DFT results

Compound	Symmetry	System	Functional	Remark	Electron affinity [eV]	experiment
GeSi2N4	P21/m	(010) surface, 7.4 Å film	PBE+D3	-	4.82	-
monoclinic zirconium dioxide	P21/c	(010)-oriented surface, 10.5 Å slab	HSE06@PBE	-	1.34	ZrO2 (phase not stated): electron affinity 2.07 eV
ordered Ga0.4Al0.6As	-	(100)-oriented film, ≈8-Å-thick layer, film plane {110} in the underlying cubic frame	GGA-PBE	-	4.04	-
trigonal MoSeTe	P-3m1	nanosheet, 2-layer-thick film	PBE+D3(BJ)	-	3.52	-
ScGaS3	P3m1	sheet, 1 layer	r²SCAN	doubtful	5.96	-
orthorhombic PbGeSSe	Pmn21	(100)-oriented surface, 8.0 Å slab	GGA-PBE	-	3.63	-
WMoTe4	Pmmn	sheet, 4 layers	r2SCAN+rVV10	-	3.93	-
cubic gallium(III) nitride	-	(110)-oriented surface, 6.4 Å slab	GGA-PBE	-	3.93	GaN (wurtzite, P63mc): electron affinity 4.1 eV (298 K)
orthorhombic zinc monoarsenide (ZnAs)	Pbca	(001)-oriented surface, 7.6 Å slab	HSE06@PBE	-	3.75	-
anti-PbCl2-type caesium selenide	-	(001)-oriented surface, 16.0 Å slab	GGA-PBEsol	-	1.19	-
monoclinic WMoS3Se	Pm	nanosheet, 1 monolayer	LAK	doubtful	4.22	-
rhombohedral silver indium telluride (AgInTe2)	R3m	(11-20)-oriented surface, 4.6 Å slab	GGA-PBEsol	-	3.88	-
rhombohedral BiSbSeTe2	R3m	nanosheet, 2-layer-thick film	PBE+D3(BJ)	doubtful	5.02	-
monoclinic HfO2	P21/c	(001) surface, 7.8 Å film	AM05	-	2.79	HfO2 (phase not stated): electron affinity 2.7 eV
monoclinic In2ScAlN4	Cm	(010)-oriented surface, 6.9 Å slab	HSEsol	-	3.36	-
antifluorite magnesium germanide	-	(111)-oriented surface, 18.4 Å slab	SCAN	-	2.71	-
monoclinic Sc2TiSiO7	Cm	(010)-oriented surface, 13.0 Å slab	r²SCAN	-	2.22	-
zinc-blende Si0.5Ge0.5	F-43m	(110)-oriented surface, H-capped slab of thickness 7.8 Å	revTPSS	-	3.44	-
monoclinic ordered Mo0.5W0.5S2	C2/m	nanosheet, 3-layer-thick film	LDA	-	4.49	-
alpha-cesium chloride	Pm-3m	(110)-oriented surface, 14.4 Å slab	revPBE	-	0.88	-
rhombohedral HfSiC2	R3m	(11-20)-oriented surface, 9.9 Å slab	HSE06@PBE	-	2.64	-
rhombohedral cadmium(II) chloride (CdCl2)	R-3m	nanosheet, 2-layer-thick film	r2SCAN+D3(BJ)	-	3.90	-
cubic rubidium fluoride (RbF)	Fm-3m	(001)-oriented surface, 13.7 Å slab	LDA	-	0.91	-
HfTiO4	Pc	(010) surface, 14.8 Å film	HSEsol	-	3.86	-